## adsorbate-free Pt (111) facet, C atom (in CH3Al; bonded to 3 H and Al) of reacted AlMe3 (split into CH3Al (on Pt) and 2 × CH3 (on Pt)), adsorbed at an areal density of 0.94/nm²
r²SCAN ΔSCF on r²SCAN+rVV10 geometries results
remark: not checked against measurements; other products may be lower
C 1s CLS (reference: C bonded to 3 H and Al in TMAl gas, WF of the adsorbate-free surface added): -0.42 eV
initial-state part of the C 1s shift (relative to C bonded to 3 H and Al in gaseous AlMe3, after adding the adsorbate-free surface's work function): 1.57 eV
final-state (screening) part of the C 1s shift (relative to C bonded to 3 H and Al in gaseous AlMe3, after adding the adsorbate-free surface's work function): -1.99 eV

## gas-phase ligand-exchange reaction Sn(CH$_{3}$)$_{4}$ + BH$_{3}$ → SnH(CH$_{3}$)$_{3}$ + BH$_{2}$CH$_{3}$
PW6B95-D3(BJ)//ωB97X-D3(BJ) results
remark: not checked against measurements
singlet TS enthalpy relative to isolated reactants (T = 298 K): 10.3 kJ mol⁻¹

## Zr (P6$_{3}$/mmc), Ir dissolved
optB86b-vdW on r²SCAN geometries results
remark: the same calculation in r2SCAN missed its lab check; this route is in doubt
equilibrium E$_{a}$ for interstitial diffusion, from the ground-state site: 1.24 eV

## missing O atom with added N near the Al$_{2}$O$_{3}$-on-As-terminated-In$_{0.5}$Ga$_{0.5}$As(001) interface, a-Al$_{2}$O$_{3}$, 1.0 Å from interface 1 = upper As-terminated In$_{0.5}$Ga$_{0.5}$As(001) surface in contact with Al$_{2}$O$_{3}$
HSE06 hybrid DFT results
remark: one site in one model; one charge is only metastable; this method missed its lab check
thermodynamic charge-state transition energy (+1/-1) from the valence band top of In$_{0.5}$Ga$_{0.5}$As: -0.27 eV
thermodynamic charge-state transition energy (0/-1) from the valence band top of In$_{0.5}$Ga$_{0.5}$As: -0.59 eV

## amorphous InGaZnO4 with 6.9 OH per nm², band of the bend of OH bonded to Ga (the higher in wavenumber of 2 such; one mode per cell) at the reacting site before the step O-H* + HfCl4 → O-HfCl3* + HCl, 1.2 nm² cell
rev-vdW-DF2 results
remark: not checked against measurements; one small patch, and a learned potential made the glass
surface-normal component of the infrared intensity per cell: 11 km/mol

## the reaction N(CH3)3* → CH3N(CH2)CH3* + H* on Al/Cu-terminated θ-CuAl2(101)
harmonic transition-state theory on r²SCAN+rVV10//rev-vdW-DF2 results
remark: the same calculation in rev-vdW-DF2 missed its lab check on barriers
lg(k$_{fwd}$/s⁻¹) at 200 °C: -1.5
lg(k$_{fwd}$/s⁻¹) at 300 °C: 0.9
lg(k$_{fwd}$/s⁻¹) at 400 °C: 2.7
log10 of the reverse rate coefficient in s⁻¹ per surface site at 300 °C, for unit coverages of the reacting species: 2.5
log10 of the reaction probability per gas-surface collision at 300 °C: -5.4

## subsurface interstitial C under the Al-terminated γ-TiAl(110) surface, indices of the four-atom cell, 1.5 C atoms/nm², most stable site up to 2.15 Å deep
rev-vdW-DF2 results
remark: this method missed its lab check on pure metals
absorption energy E$_{abs}$ (C from gaseous CH$_{4}$ minus 2 H$_{2}$, negative values exothermic): 0.27 eV
energy referenced to carbon adsorbed on the surface: -0.96 eV

## fragmentation of surface-bound Ir(cyclo[CCHCHCHCH])(cod) into Ir(cod) and cyclo[CCHCHCHCH] adsorbates on iridium (100), cod: 1,5-cyclooctadiene
harmonic transition-state theory on r²SCAN+rVV10//rev-vdW-DF2 results
remark: the same calculation in rev-vdW-DF2 missed its lab check on barriers; only an estimate, as no saddle converged
log10 of the reverse rate coefficient in s⁻¹ per surface site at 300 °C, for unit coverages of the reacting species: 11.6

## bare Mo(110), band of the torsion of CH3 bonded to three Mo (one mode per cell) at the reacting site after the step GaMe3 → GaMe2* + Me*, 1.1 nm² cell
r²SCAN+rVV10 results
remark: such values missed their lab check in r2SCAN+rVV10; the product may have lower forms
harmonic vibrational frequency: 447 cm^-1
harmonic wavenumber ν̃ of the deuterated analogue (D instead of H): 318 cm^-1

## β-Ga2O3 (C2/m), Be on Ga's site next to Zr on Ga's site, charge +1, spin 1/2, on the Ga site with 4 O at a mean 1.84 Å and the Ga site with 6 O at a mean 2.00 Å, about C1 symmetry, nucleus: O with 1 Be at 1.61 Å and 2 Ga at 1.83 to 1.95 Å, 2.67 Å from the atom with the most spin
r²SCAN on HSE06 geometries results
¹⁷O quadrupole coupling constant: 5.08 MHz
N↑ − N↓ in the atom's Voronoi cell: 0.037 electrons

## α-cristobalite SiO2(101) with 4.9 single silanols per nm², reaction O-GeH3* + NH3 → O-GeH2(NH2)* + H2 (co-reactant's ligand exchange; following O-H* + Ge2H6 → O-GeH3* + GeH4; the grafted Ge is bonded to one O of the surface; GeH3 = germyl), 1.63 nm² cell
RPBE//r²SCAN+rVV10 results
remark: r2SCAN+rVV10 missed its lab check on barriers
intrinsic activation energy (adsorbed state to transition state): 2.02 eV
relative energy of the TS (separated reactants = 0): 1.68 eV
reverse barrier from the adsorbed products: 1.77 eV

## Si$_{52}$N$_{56}$H$_{16}$ supercell representing Si-rich amorphous SiN:H with 13 at% H, reaction Si-Si + H2 → Si-H + H-Si of one molecule with one Si-Si bond, average of 3 typical bonds
r²SCAN+rVV10 results
remark: barely checked against measurements; the glass is a bond-switching model; probably about 0.2 eV too low, to judge by coupled cluster on molecules; at some sites a higher saddle may lie on the way
barrier height ΔE‡ relative to the infinitely separated molecule and glass: 2.41 eV
activation energy relative to the molecule's lowest-energy state next to the bond: 1.91 eV

## V_O with added H near the a-SiO$_{2}$/a-InGaZnO$_{4}$ interface, 5.6 Å from interface 2 on the amorphous SiO$_{2}$ side
r2SCAN meta-GGA results
remark: one site in one model; the passivant doesn't stay bonded at the defect; its depth differs with its charge; not checked against measurements
binding energy E$_{b}$ referenced to an isolated H atom, positive for a bound state, with the defect charge unchanged at +2: 1.68 eV

## bare anatase TiO2(101), Si atom (bonded to 2 H and 2 I) of intact adsorbed SiH2I2, coverage 0.86 per nm²
r²SCAN ΔSCF on r²SCAN+rVV10 geometries results
remark: its lab check passed, but had no case like this; at best metastable, as a reacted form is lower
Si 2p3/2 binding energy (referenced to the vacuum level of the adsorbate-free surface, calibrated to one measured line): 107.52 eV

## association complex formed by SnH$_{2}$(CH$_{3}$)$_{2}$ and BH$_{3}$ in the gas phase before they exchange ligands to yield SnH$_{3}$(CH$_{3}$) and BH$_{2}$CH$_{3}$, in the singlet electronic state
ωB97M-V//ωB97X-D3(BJ) results
remark: not checked against measurements
enthalpy change from the free reactants at 298 K: -65.5 kJ mol⁻¹

## first TS, Si-Si cleavage of SiH(OH)$_{2}$-SiH$_{3}$ (Si cluster) by NH$_{2}$O⁻, aq., 3 further explicit waters, etchant at 1 mol/L, associative path; at this point: Si-O forms
ωB97M-V/SMD//B3LYP-D4 results
Wiberg bond order between the central Si and the leaving Si: 0.92
IAO charge on the central Si atom: 1.22 e
q$_{IAO}$(leaving Si): 0.30 e
Wiberg bond order (WBO) of the forming silicon–oxygen bond: 0.16

## rutile GeO$_{2}$ (P42/mnm) containing 1.5×10²¹ cm⁻³ substitutional Ti on Ge sites (4.17% site fraction), regularly spaced neutral dopants, constrained to the pristine r2SCAN cell, no SO coupling
LAK on r²SCAN geometries results
remark: not checked against measurements
computed average position of the impurity-derived gap band with respect to the valence band top: 2.90 eV
computed energy of the in-gap impurity band bottom with respect to the valence band edge: 2.89 eV
computed maximum energy of the in-gap impurity band (IB), referenced to E$_{v}$: 2.91 eV
occupied fraction of the impurity-derived gap states: 0.0 %
Ti character of the in-gap impurity band: 86 %
proportion of the impurity-induced gap states on the titanium atom's nearest neighbours: 2 %

## CuI (F$\bar{4}$3m), [110] tensile deformation with full transverse and shear relaxation
r2SCAN meta-GGA results
remark: not checked against measurements; approximate; only a few wavevectors were tested
Cauchy stress at the first lattice instability (soft-phonon type): 4.73 GPa
nominal tensile strain at the onset of instability: 16.6 %

## a-Ga-Zn-O (cation ratio Ga:Zn = 5:1), O atom (bonded to 2 Ga and 1 Zn; 3.36 Å from the defect) at interstitial H (charge -1; as a hydroxyl; nearest metals Ga at 2.4 Å, Ga at 2.6 Å, Ga at 2.7 Å, Zn at 3.0 Å and Ga at 3.2 Å)
HSE06 on r²SCAN geometries results
remark: such values missed their lab check; a learned potential made the glass; metals trap two of the electrons; the sign means little, as η is near 1
¹⁷O quadrupole coupling constant (C_Q): -4.31 MHz

## In-Ga-Zn oxide (amorphous, 1:4:1 metal atomic ratio), In atom (bonded to 6 O; 3.69 Å from the defect) at an O vacancy (charge +2; the missing O was bonded to 1 In, 2 Ga and 1 Zn; nearest metals Ga at 1.9 Å, Zn at 2.2 Å, In at 2.3 Å, Ga at 2.4 Å and Ga at 3.5 Å)
HSE06 on r²SCAN geometries results
remark: such values missed their lab check, which had only other elements; a learned potential made the glass; includes a lasting rearrangement of the glass; the sign means little, as η is near 1
¹¹⁵In C_Q: 240 MHz

## a-In-Ga-O (cation ratio In:Ga = 3:1), O atom (bonded to 3 In and 1 Ga; 3.04 Å from the defect) at interstitial H (charge +1; as a hydroxyl; nearest metals In at 2.7 Å, In at 2.7 Å, In at 2.8 Å, In at 2.9 Å and In at 3.0 Å)
HSE06 on r²SCAN geometries results
remark: such values missed their lab check; a learned potential made the glass; includes a lasting rearrangement of the glass
¹⁷O quadrupole coupling constant (C_Q): 3.67 MHz

## dangling bond on a germanium atom with two Ge and one O nearest neighbors, in the vicinity of the HfO$_{2}$/Ge(001) interface, 0.4 Å into the Ge from interface 2, the lower (001) face of Ge against HfO2, total charge 0, reaction: among the atoms of Ge-H + HF, a step that breaks Ge-H, O-Hf, Hf-O, O-H and Hf-F and forms Ge-F, Hf-O and H-H
r2SCAN meta-GGA results
remark: one path at one site in one model; an end point may not be fully relaxed; may include a change elsewhere in the stack; the path dips below its start; not checked against measurements
ΔE$_{IS}$ relative to a lone neutral passivated DB and HF gas: -1.16 eV

## monoclinic ZrO$_{2}$ (P2$_{1}$/c), $\mathrm{Y_{Zr}}$–$\mathrm{Ge_{Zr}}$ complex, charge 0, spin 1/2, about C1 symmetry, nucleus: Ge with 6 O at 1.86 to 2.02 Å, part of the defect, 2.87 Å from the atom with the most spin
HSE06 hybrid DFT results
remark: a lower, rearranged state exists; the isotropic part lacks core polarization
isotropic ⁷³Ge hyperfine constant: 5.20 MHz
b(⁷³Ge) (hyperfine tensor with A∥ = a + 2b): 0.20 MHz

## In-Ga-Zn oxide (amorphous, 1:1:4 metal atomic ratio), Zn atom (bonded to 4 O at 1.95 to 2.03 Å), pristine, quenched model 6
LAK on r²SCAN geometries results
remark: such values missed their lab check; a learned potential made the glass
electric quadrupole interaction constant C_Q(⁶⁷Zn): -6.1 MHz